Computed values

At the r²SCAN level, the (001) surface of CuZn2(AsO4)2 (space group P-1) (ending in O over O and Zn, from the bulk band edges) shows a VBM depth below vacuum of 7.75 eV. At the r²SCAN level, the (111) face of cubic TiFe2Si (space group #225) (outermost layer Fe, subsurface Si, from the bulk band edges) shows a VBM depth below vacuum of 3.98 eV. At the r²SCAN level, the (001) surface of LaAlO3 (space group Imma) (ending in half a plane of O over O, from the bulk band edges) shows a VBM depth below vacuum of 6.80 eV. According to r2SCAN+rVV10, the (010) face of orthorhombic Bi2PdCs2 (space group #63) (outermost layer Cs, subsurface Cs and 2 Bi, from the bulk band edges) has a VBM depth below vacuum of 2.55 eV.